ilmenite magnesium titanate, Cd_Ti defect, 12.5% Cd doping | hybrid DFT (HSE06) | theoretical widest gap near the Fermi level 3.356 eV | theoretical gap between filled and empty levels 1.701 eV | net spin moment of the cell 2 μB | largest spin moment on one atom 0.457 μB [observed: undoped MgTiO3 (geikielite, R-3): band gap = 3.7 eV]
Mg3Nb2O7F (Cm), middle impurity pair | hybrid DFT (HSE06) | theoretical widest gap near the Fermi level 3.659 eV | theoretical gap between filled and empty levels 0.000 eV
PbSn3S4 (Pm), neutral V_Sn defect (site 1 of 3), 32 atoms per supercell | hybrid DFT (HSE06) | theoretical widest gap near the Fermi level 1.032 eV | theoretical gap between filled and empty levels 0.000 eV
Pb2CdSe2Te (P-3m1), neutral V_Cd defect, 24 atoms per supercell | DFT-LDA | theoretical widest gap near the Fermi level 0.406 eV | theoretical gap between filled and empty levels 0.000 eV
Rb3AlF6 (I4/m), neutral Cu_i defect, 30 atoms per supercell | DFT-LDA (remark: doubtful: the moment doesn't fit the electron count, so bands are partly filled on this k-mesh) | theoretical widest gap near the Fermi level 1.099 eV | theoretical gap between filled and empty levels 0.000 eV
Mg3Zn4Se7 (R3m) | DFT-LDA | theoretical widest gap near the Fermi level 1.269 eV | theoretical gap between filled and empty levels 1.269 eV
MgHgSeTe (Pmm2), P substituting for Te, 1 in 8 | OFR2 | theoretical widest gap near the Fermi level 0.604 eV | theoretical gap between filled and empty levels 0.000 eV
NaLaTi2O6 (Pmn21) | DFT (r2SCAN) | theoretical widest gap near the Fermi level 2.576 eV | theoretical gap between filled and empty levels 2.576 eV
SrAlSiN3 (P21), S substituting for N (next to 1 Al and 2 Si), 1 in 24 | vdW-DF3-opt2 | theoretical widest gap near the Fermi level 3.091 eV | theoretical gap between filled and empty levels 0.000 eV
KCa2O6I (R3) | DFT (PBEsol) | theoretical widest gap near the Fermi level 2.577 eV | theoretical gap between filled and empty levels 2.577 eV
CdHg5Te6 (P1), neutral Hg_Te defect (site 6 of 6), 24 atoms per supercell | DFT (PBEsol) | theoretical widest gap near the Fermi level 0.259 eV | theoretical gap between filled and empty levels 0.259 eV
Rb9BaCu2Sb4 (Cm), pair in the close arrangement | DFT (r2SCAN) (remark: doubtful: the moment doesn't fit the electron count, so bands are partly filled on this k-mesh) | theoretical widest gap near the Fermi level 1.128 eV | theoretical gap between filled and empty levels 0.000 eV